Computed values

The (010) surface of Y2IrSi (space group Amm2) (10.3 Å film) was studied in hybrid DFT (HSE06), where its calculated electronic band gap equals 0.00 eV.